{"formula": "SrCaGe2O6", "sg": "Pmma", "case": "2 + 2 superlattice", "xc": "rigid-ion Morse (force field)", "polycrystalline shear modulus in the Voigt-Reuss-Hill approximation [GPa]": 116.0, "E_Hill [GPa]": 293.3, "Poisson's ratio νH in the Hill approximation": 0.264, "speed of sound (longitudinal, polycrystalline) [km s⁻¹]": 8.013, "vt (polycrystal) [km s⁻¹]": 4.536, "Debye temperature from elastic constants [K]": 678.0}